Compound & Space group & Method & Heat of formation [eV per atom] & experimental value \\
\hline
Ca$_{3}$N$_{2}$ & #164 & r²SCAN & -0.9 & Ca3N2 (Ia-3): formation enthalpy = -435 kJ/mol (298 K) \\
ordered VMn$_{2}$Ge$_{0.5}$Si$_{0.5}$ & #123 & r²SCAN & -0.3 & - \\
MgIn$_{2}$GaSn$_{2}$ & #72 & r²SCAN & 0.0 & - \\
Mg$_{2}$ZnWN$_{4}$ & #121 & r²SCAN & -0.8 & - \\